Calculated properties

1. Y4ZnSi3 (P4/mmm): PET-OMat-S (machine-learned potential) shear modulus (Hill average) 18.93 GPa, Young's modulus (Hill average) 52.05 GPa, elastic constant C11 93.36 GPa, elastic constant C12 45.62 GPa, elastic constant C13 62.85 GPa, elastic constant C33 100.5 GPa
2. Sn2YCd (P4/mmm, no. 123): PET-MAD-S 1.6 (machine-learned potential) shear modulus (Hill average) 20.32 GPa, Young's modulus (Hill average) 54.49 GPa, elastic constant C11 68.61 GPa, elastic constant C12 54.77 GPa, elastic constant C13 40.05 GPa, elastic constant C33 109.6 GPa
3. ordered Ag2HgSiTe2.5Se1.5 (P1, no. 1): MACE-MPA-0 (machine-learned potential) shear modulus (Hill average) 11.18 GPa, Young's modulus (Hill average) 30.36 GPa, highest zone-centre vibration of the computed cell 351.9 cm⁻¹, energy of mixing from Ag2HgSiTe4 and Ag2HgSiSe4 in the Pmn21 structure 8.314 meV/atom, Poisson's ratio (Hill average) 0.358, longitudinal speed of sound in a polycrystal 2.898 km/s
4. Al2Cu2IrPtTi2 (P-4m2, no. 115): PBEsol shear modulus (Hill average) 47.35 GPa, Young's modulus (Hill average) 131.0 GPa, elastic constant C11 293.2 GPa, elastic constant C12 92.48 GPa, elastic constant C13 176.6 GPa, elastic constant C33 209.3 GPa
5. Sc3CaBa4Sb4 (I-42m, no. 121): PBEsol shear modulus (Hill average) 10.37 GPa, Young's modulus (Hill average) 27.95 GPa, highest zone-centre vibration of the computed cell 223.2 cm⁻¹, energy of mixing from BaCaSb and BaScSb in the P4/nmm structure 28.54 meV/atom, Poisson's ratio (Hill average) 0.348
6. GaHg2Y3 (P4/mmm, no. 123): PET-OMat-S (machine-learned potential) shear modulus (Hill average) 27.62 GPa, Young's modulus (Hill average) 72.25 GPa, elastic constant C11 84.32 GPa, elastic constant C12 49.76 GPa, elastic constant C13 53.65 GPa, elastic constant C33 81.67 GPa
7. NaZrAsO5 (C2/c): SevenNet-0 (machine-learned potential) shear modulus (Hill average) 29.40 GPa, Young's modulus (Hill average) 75.00 GPa, Poisson's ratio (Hill average) 0.275, longitudinal speed of sound in a polycrystal 4.951 km/s, transverse speed of sound in a polycrystal 2.756 km/s, elastic Debye temperature 375.3 K
8. MoV2HfO6 (R3, no. 146): PET-OMat-S (machine-learned potential) shear modulus (Hill average) 69.54 GPa, Young's modulus (Hill average) 183.6 GPa, elastic constant C11 270.5 GPa, elastic constant C12 134.3 GPa, elastic constant C13 126.0 GPa, elastic constant C33 226.9 GPa